DFT results

r²SCAN+rVV10 run on ZnCr2O2Cl4 (P21/c) (remark: the magnetic order is undecided) finished: net magnetic moment = 0.67 μB per atom
PBE0 run on yttrium scandium fluoride YScF6 (Fm-3m) finished: net magnetic moment = 0.00 μB per atom